DFT results

Crystal  Symmetry  Case  measured  Method  Remark  Calculated energy gap [eV]
L12 CoPt3  -  +1% [001] uniaxial strain  -  PBEsol+DMFT  -  0.0
In2Al3N3P2  R3m, #160  same cell size and shape as Ga2Al3N3P2  -  vdW-DF-cx  -  0.0
Pt7In3  C2/m, #12  uniaxial strain ∥ [010]: +1.6%, transverse dimensions constant  -  AM05  -  0.0
MgHg2S3  P-3m1  on the lattice of MgHg2Se3  -  LAK  -  0.0
InBr3  -  sheet  -  hybrid DFT (HSE06)  -  4.2
CsCuF3  P4/mbm, #127  -  -  DFT-LDA  -  0.0
Ru2Co4Ni  R3m, #160  -  -  DFT (PBEsol)  -  0.0
tetragonal PdS  -  +1.2% [100] uniaxial strain  PdS (P42/m): band gap 1.6 eV (approximate, n-type)  WC  -  0.0
Mg2YSbO6  R3, #146  shear strain of +1.2% between the [0001] and [1-100] directions  -  DFT-LDA  -  3.5
Cr2OSeBr2  Pmmn  at 1 GPa  -  GW (G0W0@r2SCAN)  -  1.4
Ba4AsTe2Br  I4/mmm, #139  -  -  PBEsol0  -  2.0
TlGaF6  R-3  +3% biaxial strain in the (0001) plane, other dimensions held  -  TASK  -  4.4
Ba2SrGaO  P4/mmm, #123  -  -  hybrid DFT (HSE06)  -  0.0
Ba2WCuO6  I4/mmm, #139  (001) in-plane biaxial strain of -1%  -  BEEF-vdW  -  0.0
ScHfNO2  I212121  +2% biaxial strain in the (001) plane  -  DFT (PBEsol)  -  2.1
PbGe2Se2Te  P3m1, #156  -  -  r2SCAN0  -  1.4
CsOsF6  R-3m, #166  +0.5% [1-100] uniaxial strain  -  DD-RSH-CAM  -  8.2
La4PtSeS2  Imma, #74  Imma configuration, 62% heteroatomic pairs  -  HISS+SOC  -  0.0
HfPt2S2Se4  P3m1, #156  1.5 GPa  -  rev-vdW-DF2  -  0.0
Hf5ZrZn2O2  Amm2, #38  8 GPa  -  hybrid DFT (HSE06)  -  0.0
Fe2AgS4  Fd-3m, #227  -  -  HSE12s  not the ground state  0.0
C6H28N6S6Ge2  P-1  on the lattice of C6H28N6S6Sn2  -  DFT (PBEsol)  -  2.6
C3H20Cl2N2O5Pt  P-1  at 1.5 GPa  -  DD-r2SCANH  -  5.6
Co2Ga2Se5  P-3m1  on the lattice of Mn2Ga2Se5  -  rVV10  -  0.0
WFe2Ni5  I4/mmm, #139  -  -  DFT (PBEsol)  -  0.0
NbAlCo  P6_3/mmc, #194  -  -  PBEsol+DMFT  -  0.0
Zr6CN5  C2/m  +2% uniaxial strain along [010]  -  DFT (PBEsol)  -  0.0
Y2NiCd  P2_1/m, #11  -  -  DFT (PBEsol)  -  0.0
Al2PSb  Fdd2, #43  ordered variant in I-42d  -  M06-HF  -  5.6
wurtzite MgTe  -  -  band gap 3.49 eV (β, wurtzite, direct)  rev-vdW-DF2  -  2.4
PbFCl-type YSF  -  -  -  DFT (PBEsol)  -  1.1
TaCoNiPt  F-43m, #216  -  -  hybrid DFT (HSE06)  -  0.0